DFT results

Compound, Space group, Case, Theory, Result, experiment
Ag8ZnGa6, R-3, -, r2SCAN, average Ag Bader charge -0.16 e; average Zn Bader charge 0.29 e; average Ga Bader charge 0.16 e, -
Ga3Ir4La2Zn, "P-4m2, tetragonal", Mössbauer signal from 193Ir nuclei, r2SCAN, site-averaged isomer shift δ_IS (rel. to Ir metal) 0.54 mm/s, -
LaPt4Sn3Sr2, "P-4m2, tetragonal", -, r2SCAN, real relative permittivity (n² − k²) at 633 nm -4.5; imaginary part of the dielectric constant at a wavelength of 633 nm 14, -
La2RuCuZn, P21/m, -, r2SCAN, absorptive part of the interband relative permittivity at 3 eV 14; absorptive part of the interband relative permittivity at 5 eV 7.5, -
Co2O16P5, "P2/c, monoclinic", -, r²SCAN+U, average atomic basin volume of cobalt from Bader analysis 6.9 Å³; average atomic basin volume of phosphorus from Bader analysis 2.8 Å³; average atomic basin volume of oxygen from Bader analysis 15.0 Å³, -
SrRhCu, C2/m, -, r2SCAN, EFG V_zz (Sr) -7.69 ×10²¹ V/m²; strontium electric field gradient (EFG) asymmetry parameter 0.63; magnitude of e²qQ/h at the Sr site 56.7 MHz; frequency of the uppermost Sr NQR line 9.14 MHz; EFG V_zz (Rh) -3.13 ×10²¹ V/m²; rhodium electric field gradient (EFG) asymmetry parameter 0.62, -
NaTlTeF6, P-31c, -, r²SCAN shifted to the HSE06 gap, direct optical absorption onset E_onset at 1 μm⁻¹ 4.80 eV; calculated optical absorption onset relative to E_g 0.03 eV; direct optical absorption onset E_onset at 10 μm⁻¹ 5.17 eV; absorption coefficient at 589 nm from direct transitions 0.00 per μm; ideal solar conversion efficiency of a 0.5 micron thick PV cell without phonon-assisted absorption 0.0 %, -
BNi, "Pnma, orthorhombic", -, r2SCAN, absorption cross section per unit volume of a small sphere in water from 400 to 700 nm 18 μm²/μm³; absorption cross section per unit volume of a small sphere in water from 700 to 1350 nm 6.9 μm²/μm³, -
BrCLa2N3, "Cmmm, orthorhombic", -, r2SCAN, N 2p electron count per atom (filled states) 3.8; mean energy of the filled nitrogen 2p states measured from the valence band edge -3.00 eV; Br 4p electron count per atom (filled states) 5.4; mean energy of the filled bromine 4p states measured from the valence band edge -3.39 eV, -
Ba2LaInTe4, P2/m, -, r²SCAN+rVV10, V/N 39.4 A^3/atom, -
Na2S4SiSn, "Pmn2_1, orthorhombic", -, r²SCAN + SOC, r2SCAN E_g w/ SOC 2.40 eV, -
CaPtCl6, C2/c, -, r²SCAN+rVV10, splitting of the top two valence bands 0.00 eV, -
Ba2CeHgSe5, Cmc21, -, r²SCAN+rVV10, E_form -1.78 eV per atom, -
TlMnAuCl6, C2, -, r²SCAN+U+rVV10 shifted to the HSE06 gap, principal refractive index at 589 nm (axis inclined 32° to c) 1.87; b-axis refractive index at 589 nm 2.25; refractive index for 589 nm light polarised at an angle of 39° to the a-axis 2.34, -
AgBiTe2, "Pnma, orthorhombic", -, r²SCAN+rVV10, hole effective mass along [100] 0.52 m_0; m_h* along b 1.0 m_0; hole effective mass along the c axis 1.6 m_0, -
Mn2Sn, "Pnma, orthorhombic", -, r2SCAN, Mn 3d electron count per atom (filled states) 5.7; occupied Mn 3d band centre relative to E_F -2.97 eV; Sn 5s electron count per atom (filled states) 1.5; occupied Sn 5s band centre relative to E_F -8.22 eV; Sn 5p electron count per atom (filled states) 3.3; occupied Sn 5p band centre relative to E_F -3.61 eV, -
RbSe3Si, "P-1, triclinic", -, r²SCAN+rVV10, EFG V_zz (Rb) 1.90 ×10²¹ V/m²; rubidium electric field gradient (EFG) asymmetry parameter 0.56; magnitude of e²qQ/h at the Rb site 6.14 MHz; frequency of the uppermost Rb NQR line 3.23 MHz; EFG V_zz (Si) -3.05 ×10²¹ V/m²; silicon electric field gradient (EFG) asymmetry parameter 0.34, -
ZnSbAsO6, P-31c, -, r2SCAN, Zn 3d electron count per atom (filled states) 10; mean energy of the filled zinc 3d states measured from the valence band edge -3.95 eV; Sb 5s electron count per atom (filled states) 0.7; mean energy of the filled antimony 5s states measured from the valence band edge -8.04 eV; Sb 5p electron count per atom (filled states) 1.1; mean energy of the filled antimony 5p states measured from the valence band edge -4.61 eV, -
Ba2Se4Si, "Ama2, orthorhombic", -, r²SCAN+rVV10, V/N 31.5 A^3/atom, -
AsO2, "Pc, monoclinic", -, r²SCAN+rVV10, CB effective mass m_n* within the layers 1.4 m_0; density of states effective mass for electrons 2.1 m_0; 300 K effective density of conduction-band states N_C 7.7e+19 cm^-3; energy separation to the next conduction band 0.38 eV; m_h 2.0 m_0; effective mass of holes within the layers 2.8 m_0, -
BaCrSbO6, P312, -, r²SCAN+U, Cr–O nearest-neighbor distance 1.87 Å; Sb–O nearest-neighbor distance 1.98 Å; Ba–O nearest-neighbor distance 2.72 Å, -
B4Cr2Mo, "Immm, orthorhombic", -, r2SCAN, absorptive part of the interband relative permittivity at 3 eV 16; absorptive part of the interband relative permittivity at 5 eV 11, -
CuSr6Zn5, "Cmmm, orthorhombic", -, r2SCAN, bulk modulus 29 GPa, -
Sn3ZnZr5, "P6_3/mcm, hexagonal", -, r2SCAN, average atomic basin volume of zirconium from Bader analysis 16.9 Å³; average atomic basin volume of zinc from Bader analysis 19.4 Å³; average atomic basin volume of tin from Bader analysis 29.3 Å³, -
MnRh2Zr3, "P4/mmm, tetragonal", -, r2SCAN, magnetic moment 0.00 μ_B/atom, -
O10Pb2Ta3Tl, "P4/mmm, tetragonal", -, r²SCAN + SOC, spin-splitting energy ΔE (VB) 0.00 meV; valence-band spin-splitting strength α_v 0.00 eV Å; conduction-electron spin splitting 0.00 meV; spin-splitting parameter α of the conduction band 0.00 eV Å, -
Cs2Se5Si2, "C2/c, monoclinic", -, r²SCAN+rVV10, Cs 5p electron count per atom (filled states) 6.0; mean energy of the filled cesium 5p states measured from the valence band edge -7.70 eV; Si 3p electron count per atom (filled states) 2.3; Se 4p electron count per atom (filled states) 4.7; mean energy of the filled selenium 4p states measured from the valence band edge -1.87 eV, -
FeGeO3, C2/c, -, r²SCAN+U, bulk modulus 106 GPa, FeGeO3 (phase not stated): bulk modulus 90 GPa
Cd3MgTe4, "I-42m, tetragonal", -, r²SCAN+rVV10, Pugh's ductility index (B/G) 3.10; longitudinal speed of sound 3.35 km/s; transverse speed of sound 1.59 km/s; average speed of sound 1.79 km/s; Debye characteristic temperature 164 K; minimum lattice thermal conductivity 0.34 W m⁻¹ K⁻¹, -
Cs6NiS8Si2, "P-1, triclinic", -, r²SCAN + SOC, spin-splitting energy ΔE (VB) 0.00 meV; valence-band spin-splitting strength α_v 0.00 eV Å; conduction-electron spin splitting 0.00 meV; spin-splitting parameter α of the conduction band 0.00 eV Å, -
B5CoNdO10, "P2_1/c, monoclinic", -, r²SCAN+U shifted to the HSE06 gap, refractive index for 589 nm light polarised at an angle of 12° to the a-axis 1.75; b-axis refractive index at 589 nm 1.78; principal refractive index at 589 nm (axis inclined 53° to c) 1.79, -
C15H14ClN5O4, "C2/c, monoclinic", -, r²SCAN+rVV10, hull distance 416 meV/atom; atomisation energy per atom 4.82 eV per atom; ρ 1.65 g/cm3, -